Calculations on BaZrPd2Sb2 in P-3m1 with GGA-PBEsol yield an average DOS within approximately ±0.2 eV of the Fermi level of 0.510 states/eV per atom.
With PBEsol+DMFT, we obtain for Ir<sub>2</sub>CoPt in R3m, no. 160 a computed band-gap energy of 0.00 eV.